Computed values

Compound; Case; Functional; Remark; Result
bare Co(0001); "reaction HfCp2Cl2 → C10H9Cl2Hf* + H* (by C-H scission; HfCp2Cl2 = dichlorobis(cyclopentadienyl)hafnium), 0.84 nm² cell, gas at 10 Pa"; transition-state theory on rev-vdW-DF2//r²SCAN+rVV10; "this method missed its lab check on sticking probabilities; with estimated vibrations"; "log10 of the reverse rate constant in s⁻¹ (250 °C) 3.9; log10 of the reaction probability per collision (250 °C) 0.0"
La2O3(0001) (hexagonal, hydroxylated, 10.0 OH/nm²); reaction O-H* + HfCp(NMe2)3 → O-Hf(C5H5)(NMe2)2* + HNMe2 (HfCp(NMe2)3 = (cyclopentadienyl)tris(dimethylamido)hafnium), 1.20 nm² cell, gas at 10 Pa; transition-state theory on rev-vdW-DF2//r²SCAN+rVV10; "this method missed its lab check on sticking probabilities; the slab has a lower form; the surface has many forms, and lower ones may exist"; "log10 of the reverse rate constant in s⁻¹ (250 °C) 5.5; log10 of the reaction probability per collision (250 °C) -2.3"
Cu(111) (clean surface); "reaction [C2H3O2]* + HfCp2Me2 → Me* + [C2H3O2]Hf(C5H5)2Me* (HfCp2Me2 = bis(cyclopentadienyl)dimethylhafnium) at a full inhibitor layer of acetic acid (bound by AcOH → C2H3O2* + ½ H2; 6.7 per nm²), 1.48 nm² cell, gas at 10 Pa"; transition-state theory on r²SCAN+rVV10; "not checked against measurements; a product has no bond to the surface, and might desorb; with estimated vibrations"; log10 of the reverse rate constant in s⁻¹ (250 °C) -8.3
Rh(111) (clean surface); "reaction Ru(EtCp)2 → C14H17Ru* + H* (by C-H scission; Ru(EtCp)2 = bis(ethylcyclopentadienyl)ruthenium) at a full inhibitor layer of (dimethylamino)trimethylsilane (bound by SiMe3(NMe2) → SiC5H14N* + ½ H2; 2.0 per nm²), less one molecule per cell,, 0.99 nm² cell, gas at 10 Pa"; transition-state theory on r²SCAN+rVV10; "not checked against measurements; r2SCAN+rVV10's magnetism here may be an artefact; with estimated vibrations"; "log10 of the reverse rate constant in s⁻¹ (250 °C) 5.7; log10 of the reaction probability per collision (250 °C) -0.1"
amorphous HfO2 with 6.7 OH per nm²; "reaction [CH3S]* + HfCl4 → Cl* + [CH3S]HfCl3 at a full inhibitor layer of methanethiol (bound by MeSH + OH* → CH3S* + H2O; 3.3 per nm²), less one molecule per cell,, 1.19 nm² cell, gas at 10 Pa"; transition-state theory on optB88-vdW//r²SCAN+rVV10; "not checked against measurements; from a constrained structure, not a true saddle; in the adsorbed product the ligand only bridges to the surface; one patch of a glass that a learned potential made; the true top may be higher; with estimated vibrations"; log10 of the reverse rate constant in s⁻¹ (250 °C) 7.0
bare Ru(0001); "reaction Ru(cymene)(chd) → C16H21Ru* + H* (by C-H scission; Ru(cymene)(chd) = (1,3-cyclohexadiene)(p-cymene)ruthenium) at a full inhibitor layer of bis(dimethylamino)dimethylsilane (bound by SiMe2(NMe2)2 → SiC6H17N2* + ½ H2; 1.9 per nm²), less one molecule per cell,, 1.57 nm² cell, gas at 10 Pa"; transition-state theory on rev-vdW-DF2//r²SCAN+rVV10; "not checked against measurements; a spectator ligand has slipped on or left its metal; from a constrained structure, not a true saddle; the top may be a constrained point on the way into the layer; with estimated vibrations"; log10 of the reverse rate constant in s⁻¹ (250 °C) 1.0
W(110) (clean surface); "reaction Mo(C6H6)2 → C12H11Mo* + H* (by C-H scission) at a full inhibitor layer of aniline (bound by aniline → C6H6N* + ½ H2; 2.7 per nm²), less one molecule per cell,, 1.48 nm² cell, gas at 10 Pa"; transition-state theory on rev-vdW-DF2//r²SCAN+rVV10; "not checked against measurements; a spectator ligand has slipped on or left its metal; an unconfirmed saddle; other bonds change too; with estimated vibrations"; log10 of the reverse rate constant in s⁻¹ (250 °C) 3.9
pristine (100) surface of TiN; "reaction Ru(tmm)(CO)3 → Ru(tmm)(CO)2* + CO* (Ru(tmm)(CO)3 = tricarbonyl(trimethylenemethane)ruthenium) at a full inhibitor layer of acetone (bound by acetone → C3H5O* + ½ H2; 3.4 per nm²), 1.78 nm² cell, gas at 10 Pa"; transition-state theory on rev-vdW-DF2//r²SCAN+rVV10; "not checked against measurements; from a constrained structure, not a true saddle; its electronic state is in doubt; other bonds change too; with estimated vibrations"; log10 of the reverse rate constant in s⁻¹ (250 °C) 6.7
bare cubic TaN(100), distorted; "reaction Hf(NMe2)4 → C8H23HfN4* + H* (by C-H scission, on the surface's metal atoms; Hf(NMe2)4 = tetrakis(dimethylamido)hafnium), 1.54 nm² cell, gas at 10 Pa"; transition-state theory on optB88-vdW//r²SCAN+rVV10; "r2SCAN+rVV10 missed its lab check on sticking probabilities; a structure isn't fully relaxed; its electronic state is in doubt; the ideal slab's distortion is peculiar to this cell"; "log10 of the reverse rate constant in s⁻¹ (250 °C) 2.4; log10 of the reaction probability per collision (250 °C) 0.0"
OH-terminated amorphous Al2O3 (7.2 OH nm⁻²); reaction O-H* + SiMe2(C2H4CF3)(NMe2) → O-SiMe2(C2H4CF3)* + HNMe2 (SiMe2(C2H4CF3)(NMe2) = (dimethylamino)dimethyl(3,3,3-trifluoropropyl)silane), 1.11 nm² cell, gas at 10 Pa; transition-state theory on r²SCAN+rVV10; "this method missed its lab check on sticking probabilities; a higher saddle may lie on the way; one patch of a glass that a learned potential made; the saddle covers only part of the step; the slab has a lower form"; log10 of the reverse rate constant in s⁻¹ (250 °C) -3.5
bare Ir(111); "reaction HfCp(NMe2)3 → C11H22HfN3* + H* (by C-H scission; HfCp(NMe2)3 = (cyclopentadienyl)tris(dimethylamido)hafnium), 1.02 nm² cell, gas at 10 Pa"; transition-state theory on rev-vdW-DF2//r²SCAN+rVV10; "this method missed its lab check on sticking probabilities; crowded by its periodic images"; "log10 of the reverse rate constant in s⁻¹ (250 °C) 5.8; log10 of the reaction probability per collision (250 °C) 0.0"
Cl-terminated Si(100)-(2×1), one Cl per surface dimer atom; reaction RuO4 → RuO3* + O* (opening one of the surface's Si-Si bonds, with one of its O inserted into a bond of the surface), 1.18 nm² cell, gas at 10 Pa; transition-state theory on rev-vdW-DF2//r²SCAN+rVV10; "this method missed its lab check on sticking probabilities; a higher saddle may lie on the way; a lower, reacted state exists; a structure isn't fully relaxed; the product isn't quite the equation's"; log10 of the reverse rate constant in s⁻¹ (250 °C) 7.7